Calculated properties

Crystal, Symmetry, Case, Functional, Remark, Result
InF3(01-12) slab, -, "reaction In(NMe3)2* + 3 F* → In vacancy + InF3(NMe3)2(g) at a top In atom (originally bonded to 6 F), surface unit cell of 1.17 nm²", r²SCAN+rVV10, not checked against measurements; a state may be metastable, etch product desorption energy 2.88 eV
"amorphous mixed oxide of indium, gallium and zinc in the atomic proportions 1:1:4", -, "Zn atom (bonded to 4 O; 2.35 Å from the defect) at an O vacancy holding one H (charge -1; as H on metal; the missing O was bonded to 1 In and 2 Zn; nearest metals Zn at 1.6 Å, Zn at 1.8 Å, In at 1.8 Å, Zn at 2.8 Å and In at 2.9 Å)", r²SCAN, "such values missed their lab check; a learned potential made the glass; metals trap two of the electrons, and in HSE06 such forms are almost never as stable as charge +1", nuclear quadrupole coupling constant C_Q of ⁶⁷Zn 13.2 MHz; electric-field-gradient (EFG) asymmetry η 0.73
gaseous SiMe3(OMe), -, name: methoxytrimethylsilane, binary-encounter-Bethe (BEB) theory on Hartree-Fock orbitals with an ωB97M-V threshold, this method missed its lab check, peak value of the total electron ionisation cross-section Q_ion 15.9 Å²
the reaction AlH(CH3)Cl* → AlHCl* + CH3* on Al/Cu-terminated η2-CuAl(001) (axes b < c < a), -, -, harmonic transition-state theory on rev-vdW-DF2, this method missed its lab check on barriers, "base-10 logarithm of the forward reaction rate constant in s⁻¹ at 200 °C 5.0; base-10 logarithm of the forward reaction rate constant in s⁻¹ at 300 °C 6.3; base-10 logarithm of the forward reaction rate constant in s⁻¹ at 400 °C 7.3; 300 °C reverse rate constant per site at unit coverages, log10(k/s⁻¹) 7.2; log10 γ at 300 °C, γ = reaction probability per gas-surface collision 0.0"
aqueous reaction of water with the SiGe model cluster GeH2(SiH3)-OH that breaks the Ge–O bond, -, "extra explicit H2O: 3, medium: pure water, mechanism: associative", LC-ωPBE-D3(BJ)/SMD//B3LYP-D4, this method missed its lab check, "effective activation Gibbs energy at 25 °C (maximum rise above the lowest preceding minimum, reactants included) 104.0 kJ/mol; base-10 logarithm of the per-bond Eyring rate (s⁻¹) in neat water at 25 °C -5.4"
monoclinic ZrO2, P21/c, "Ga on Zr's site next to a vacancy of O, charge 0, spin 1/2, on the O site with 3 Zr at a mean 2.09 Å, about C1 symmetry, nucleus: Zr with 6 O at 2.04 to 2.26 Å, with the most spin", HSE, "hardly checked against measurements for such a metal; this charge is never the stable one; much of the isotropic part may be the PAW potential's error; the isotropic part is numerically unsure by about 3 MHz; the orbital term is left out, and may be large; the isotropic part lacks core polarization", ⁹¹Zr isotropic hyperfine coupling constant -75.2 MHz
"calcium-doped Hf0.75Zr0.25O2 in the polar Pca2_1 phase, Ca on 6.25% of cation sites with compensating V_O on 3.12% of O sites", -, "stress-free, Hf23Zr7Ca2O62 SQS supercell, one configuration", r²SCAN+rVV10, -, cell volume divided by the number of cation sites 33.63 Å³; mean polar displacement of the anions from their fluorite sites 0.267 angstrom
H/Si(110) (H-capped everywhere but the reacting site), -, "band of the Ge-H stretch of GeH bonded to Ge and two Si (one mode per cell) at the reacting site after the step GeH4(g) → GeH3* + H* (at two bonded surface atoms (bare Ge and bare Ge)), 1.3 nm² supercell", r²SCAN+rVV10, the product may have lower forms, average interatomic distance in the bonds that stretch 1.542 angstrom; longitudinal interatomic force constant (Cartesian IFC) of the bond 14.8 eV/Å²
reaction Ru(CH3)Cp(CO)2* → Ru(CH3)Cp(CO)* + CO* on Ru(0001) precovered with 6.3 CH3 per nm², -, 1.59 nm² surface supercell, rev-vdW-DF2, "the layer rearranges into a higher form than its reference, and a lower one may exist; the search may have missed a lower arrangement of the layer", "stretched Ru-C bond length in the TS geometry (bond breaking) 2.67 angstrom; ν_imag of the transition state (magnitude, slab frozen) 135 1/cm; transition-state net Bader charge of the adsorbate -0.75 e; ZPE correction to Ea,fwd 0.00 eV"
hexagonal titanium diboride (TiB2), "P6/mmm, hexagonal", "AlB2-type, (10-10)[-12-10] shear, other stress components relaxed", r²SCAN, -, true shear stress τ at γ = 21% 55.7 GPa; true shear stress τ at γ = 24.5% 61.4 GPa; true shear stress τ at γ = 28% 64.6 GPa; true shear stress τ at γ = 29.8% 64.4 GPa; true shear stress τ at γ = 30.6% 63.5 GPa; true shear stress τ at γ = 31.5% 60.9 GPa
"amorphous mixed oxide of indium, gallium and zinc in the atomic proportions 1:3:2", -, "H atom (of a hydroxyl; nearest O at 0.970 and 2.24 Å; its O has Zn at 2.00 Å (which has 4 O), Ga at 2.14 Å (5 O), In at 2.46 Å (6 O)) at interstitial H (charge -1; as a hydroxyl; nearest metals Zn at 2.7 Å, Ga at 2.7 Å, Ga at 2.9 Å, In at 2.9 Å and Ga at 3.2 Å)", r²SCAN, "such values missed their lab check, which had only other elements; a learned potential made the glass; metals trap two of the electrons, and in HSE06 such forms are almost never as stable as charge +1", C_Q (e²qQ/h) of ²H 0.286 MHz; electric-field-gradient (EFG) asymmetry η 0.01
Ga2O3 with an amorphous structure, -, "O atom (bonded to 3 Ga; 3.23 Å from the defect) at an O vacancy (charge +2; the missing O was bonded to 3 Ga; nearest metals Ga at 1.9 Å, Ga at 1.9 Å, Ga at 2.0 Å, Ga at 3.1 Å and Ga at 3.2 Å)", r²SCAN, such values missed their lab check; a learned potential made the glass, ¹⁷O quadrupolar coupling constant C_Q 5.64 MHz; electric-field-gradient (EFG) asymmetry η 0.28
Cl-decorated regular Si-Si bond near the Si4O5N2/Si(001) interface, -, "Si side of interface 1, d = 1.0 Å", HSE, one site in one model; the defect moves or rebonds away from this site; its rebonding leaves an atom further out short of a bond; this method missed its lab check, "Fermi contact coupling of 29Si at the atom carrying the most spin, charge state 0 -215.6 MHz"
"hydroxylated monoclinic HfO2(001), with 7.6 bridging OH per nm²", -, "F atom (bonded to Hf of the surface) of reacted HF (split into F (on Hf) and H (on O)), coverage 0.95 per nm²", r²SCAN on r²SCAN+rVV10 geometries, other products may be lower, "initial-state Bader charge of F (no core hole) -0.75 e; F Bader charge (core-hole state, incl. hole charge) 0.01 e; change in adsorbate Bader electron population from the ground state to the core-hole state (overestimates electron transfer) 0.24"
vapor-phase Sc(OAc)3 splitting into neutral Sc(OAc)2 and OAc fragments, -, -, r²SCAN-D4//ωB97X-D3(BJ), not checked against measurements, 0 K bond dissociation energy 5.46 eV
"AlN:Se (P63mc, [Se] = 1.3×10²¹ cm⁻³, 2.78% of N sites)", -, "periodic neutral dopants, r2SCAN lattice of the undoped material, dopant site symmetry m, SOC not included", LAK on r²SCAN geometries, not checked against measurements, calculated majority-spin in-gap impurity band centroid above the valence band edge 3.89 eV; calculated E_min − E_VBM for the majority-spin impurity band in the gap 3.75 eV; calculated highest energy of the dopant-induced gap band in the majority spin channel with respect to the VBM 3.96 eV; occupancy of the majority-spin in-gap impurity band 100 %; percentage selenium character of the dopant-induced in-gap band in the majority spin channel 0.0 %; weight of the majority-spin in-gap impurity band on the neighbors of Se 22 %
cubic diindium trioxide, -, "Br replacing O, charge +2, spin 1/2, about C1 symmetry, nucleus: In with 6 O at 2.08 to 2.30 Å, 2.3 Å from the atom with the most spin", HSE, the isotropic part lacks core polarization, A_iso(¹¹⁵In) -217 MHz; ¹¹⁵In anisotropic HF coupling A_aniso (A∥ = A_iso + 2A_aniso) 6.47 MHz
"hydroxylated α-cristobalite SiO2(101) (single silanols, 4.9 OH/nm²)", -, "band of the bend of OH bonded to Si (the higher in wavenumber of 2 such; one mode per cell) at the reacting site before the step O-Hf(C5H5)2Cl* + H2O → O-Hf(C5H5)2(OH)* + HCl (earlier: HfCp2Cl2 binds at O-H and loses Cl as HCl), 1.6 nm² supercell", r²SCAN+rVV10, not checked against measurements, IR intensity per cell with the field normal to the surface 2.2 km/mol
gaseous AsH2(hmds)⁻, -, "doublet, in loosely held pieces, anion of: (bis(trimethylsilyl)amino)arsine", ωB97X-D3(BJ), -, ZPVE 6.583 eV
the aqueous cleavage of the Ge-O bond of Ge(OH)3-OGe(OH)3 (a cluster model of GeO2) by acid hydrolysis with H3O⁺, -, "1 further explicit water, etchant at 1 mol/L, associative path", PBE0-D3(BJ)/SMD//B3LYP-D4, "this method missed its lab check; with so few waters the separated reactants lie too high, so the etchant seems too reactive", "relative free energy of the product complex (PC) at 25 °C, with the sum of the isolated reactants set to zero 21.3 kJ/mol"
C on Si's site near the interface of nitrided SiO2 on the polar faces of 4H-SiC, -, "1.1 Å into the 4H-SiC from interface 2, the C face, (000-1), of 4H-SiC against nitrided SiO2, at a site bonded to 2 C + 2 N", r²SCAN, one site in one model; includes a wider rearrangement of the stack; the same calculation in HSE06 missed its lab check, thermodynamic charge-state transition energy (0/-1) measured from the valence band top of 4H-SiC 1.17 eV
hexagonal tungsten monocarbide (WC), "P-6m2, hexagonal", "vacancy-assisted Sc migration, W-site substitutional–vacancy pair, vacancy also on the W site", optB86b-vdW on r²SCAN geometries, the same calculation in r2SCAN missed its lab check; may not be converged with the cell's size, activation energy of diffusion at a fixed vacancy concentration 3.20 eV
zircon-type hafnium(IV) silicate, -, "Co replacing Hf, charge +1, spin 3, about C1 symmetry, nucleus: Co with 5 O at 1.93 to 2.13 Å, part of the defect and with the most spin", DD-PBE0 on HSE06 geometries, "not checked against measurements; a lower, rearranged state exists; the ground state is unsure", ⁵⁹Co nuclear quadrupole coupling constant 204 MHz
a-In-Ga-O (cation ratio In:Ga = 1:2), -, "O atom (bonded to 2 In and 1 Ga; 2.74 Å from the defect) at an O vacancy (charge +2; the missing O was bonded to 3 In and 1 Ga; nearest metals In at 2.3 Å, In at 2.3 Å, Ga at 2.5 Å, In at 2.9 Å and Ga at 3.6 Å)", r²SCAN, such values missed their lab check; a learned potential made the glass; includes a lasting rearrangement of the glass, ¹⁷O quadrupolar coupling constant C_Q 5.80 MHz; electric-field-gradient (EFG) asymmetry η 0.33